According to r²SCAN, the (11̄1) facet of Zn₁₅SnGe₁₆As₈P₂₄ (P1) has an E_surf of 0.76 J/m2.
At the r²SCAN level, the (112) surface of TiMoGe (Pnma) shows an E_surf of 2.13 J/m2.
According to DFT-LDA, the (001) facet of TiAl3-type TaPd₃ has an E_surf of 2.61 J/m2.
At the r2SCAN+rVV10 level, the (10-13) surface of SrCuBi (P63/mmc) shows an E_surf of 0.87 J/m2.
At the r²SCAN level, the (100) surface of Zn2GeS4 (I-42m) shows an E_surf of 0.45 J/m2.
According to r²SCAN, the (110) facet of BaZrO₃ (I4/mcm) has an E_surf of 1.17 J/m2.
At the GGA-PBEsol level, the (211) surface of Ti2WSi2 (P4/mbm) shows an E_surf of 2.41 J/m2.
According to r²SCAN, the (112) facet of MoMn₂B₄ (Immm) has an E_surf of 1.98 J/m2.
At the r2SCAN+rVV10 level, the (110) surface of GeC6As2H18Cl4 (P21/c) shows an E_surf of 0.16 J/m2.
According to r²SCAN, the (001) surface of ScPd7Si2 (I4/mmm) has an E_surf of 1.60 J/m2.
At the r2SCAN+rVV10 level, the (100) facet of CuGa₃As₂Te₂ (P4̄m2) (remark: may be polar) shows an E_surf of 0.70 J/m2.
At the r²SCAN level, the (010) facet of BaLaCuTe₃ (Cmcm) shows an E_surf of 0.42 J/m2.
At the r²SCAN level, the (110) facet of ScZr₂Si₂ (P4/mbm) shows an E_surf of 1.97 J/m2.
At the r2SCAN+rVV10 level, the (111) facet of CuAlSnS₄ (P4₁22) (remark: may be polar) shows an E_surf of 0.81 J/m2.
According to r2SCAN+rVV10, the (100) facet of TmSb₁₅Br₄₈ (Cm) has an E_surf of 0.16 J/m2.
According to r²SCAN, the (112̄0) facet of Fe₃GaSi₂ (P6/mmm) has an E_surf of 2.11 J/m2.